Compound & Space group & System & Theory & Result \\
\hline
ZnTeO$_4$ & P2$_1$/c, monoclinic & - & r2SCAN meta-GGA & modulus of elasticity in shear 81 GPa; modulus of elasticity in tension 204 GPa \\
Pd$_6$Al$_5$ & Immm, orthorhombic & interstitial P atom & r2SCAN meta-GGA & ΔV on adding one P atom 10.5 Å^3; total magnetic moment of the cell with one extra P atom relative to the pristine cell 0.00 μ_B \\
MgHfO$_3$ (0001) & R$\bar{3}$, rhombohedral & sites: 1 & the study of adsorption in the RPA (on RPBE's orbitals and r2SCAN's structures) & RPA adsorption energy of F 2.16 eV \\
ErNiIn & P$\bar{6}$2m, hexagonal & - & r2SCAN meta-GGA & modulus of elasticity in shear 34 GPa; modulus of elasticity in tension 92 GPa \\
DyPdIn$_5$ & P4/mmm, tetragonal & - & r2SCAN meta-GGA & cell volume per atom 23 Å3/atom \\
orthorhombic RuTe$_2$ & - & spin polarization neglected & r2SCAN+rVV10 & computed lowest direct bandgap 1.26 eV \\
WIr$_2$ (015) & Immm, orthorhombic & - & r2SCAN meta-GGA & WF 4.9 eV \\
LaPd$_2$Au$_4$ & I4/mmm, tetragonal & - & r2SCAN meta-GGA & volumetric mass density 14.10 g cm⁻³; energy relative to competing phases 33 meV/atom; E$_{coh}$ per atom 4.25 eV atom⁻¹; N(E$_F$) 0.36 per eV per atom \\